DFT (PBEsol) gives the band of the O-H stretch of hydrogen-bonded OH bonded to Al and Si (one mode per cell) at the reacting site after the step O-SiMe3* + AlMe3 → O-AlMe2* + SiMe4 (earlier: SiMe3(NMe2) binds at O-H and loses NMe2 as HNMe2) on OH-terminated α-cristobalite SiO₂(101) with 4.9 single Si-OH groups per nm² (lateral cell size 1.6 nm²) (remark: not checked against measurements; the product may have lower forms; rough, from few k-points) an IIR per cell (in-plane, x + y) of 970 km/mol.